Simulation summary

HSE gives the V$_{\mathrm{P}}$ defect in zinc-blende gallium phosphide (charge -2, spin 1/2, about C2 symmetry, nucleus: P with 4 Ga at 2.34 to 2.41 Å, 2.41 Å from the atom with the most spin, mean of 2 alike) (remark: this charge is never the stable one; the isotropic part lacks core polarization) a smallest-magnitude principal value of the ³¹P hyperfine tensor of 74.7 MHz, a ³¹P principal hyperfine coupling constant (intermediate in magnitude) of 76.3 MHz and a ³¹P A-tensor principal component of greatest magnitude of 106 MHz.